DFT results

Task: estimate the rev-vdW-DF2 result for atomic P on the Si-terminated (112) surface of tetragonal WSi2 (phosphorus coverage of 1.2 nm⁻², most stable position).
Answer: vibrational frequency of P in the fixed host (lowest of three modes) 187 cm⁻¹, vibrational frequency of P in the fixed host (middle of three modes) 304 cm⁻¹ and vibrational frequency of P in the fixed host (highest of three modes) 346 cm⁻¹